First-principles data

6-cation-layer free-standing (10-10) slab of hexagonal wurtzite AlN (P63mc), at +2% biaxial strain, bare; r2SCAN+rVV10 (remark: not checked against measurements); in-plane stress along the 3.16 Å cell edge in the bulk crystal at the same strain (tensile positive): 8.15 GPa; in-plane normal stress of the equally strained bulk transverse to the 3.16 Å lattice vector (positive in tension): 8.46 GPa; absolute value of the bulk shear stress τxy at the film's strain (x along the 3.16 Å lattice vector, z along the film normal): 0.00 GPa; surface stress along the 3.16 Å cell edge (tensile positive): -3.29 N/m; surface stress f⊥ (perpendicular to the 3.16 Å cell edge, positive for tension): -7.08 N/m; absolute off-diagonal component of the surface stress tensor, with one axis along the 3.16 Å cell edge: 0.00 N/m